We ran DFT (r2SCAN) on orthorhombic HfIrTiZr (Imm2) and found that its total magnetic moment per atom is 0.00 Bohr magnetons per atom.